{"formula": "molybdenum tungsten oxide Mo3WO12", "sg": "P4, No. 75", "xc": "r²SCAN+rVV10", "remark": "doubtful: the cell and its end members may not have kept one structure", "energy relative to the composition-weighted average of WO3 and MoO3 in their P4/ncc forms [meV atom⁻¹]": 2.835}
{"formula": "MoWO6", "sg": "P4/n", "xc": "rev-vdW-DF2", "remark": "doubtful: the cell and its end members may not have kept one structure", "energy relative to the composition-weighted average of WO3 and MoO3 in their P4/ncc forms [meV atom⁻¹]": 5.204}